DFT results

cubic Ca2AlTaO6 in Fm-3m | GGA-PBEsol | volume: 11.2 Å^3/atom
rhombohedral RuIr4 in R-3m | r²SCAN | minimum optical phonon frequency ω_min at the Γ point (imaginary modes negative): 80.62 1/cm